Calculated properties

TiAl6 in C2/m, (100) surface, 4.7 Å film by PBEsol+DMFT => calculated Eg 0.00 eV
rock-salt mercuric telluride in Fm-3m, No. 225 by HSE => calculated Eg 0.00 eV [observed: HgTe (zincblende, F-43m): band gap = 0.0 eV (298 K, zero-gap, direct)]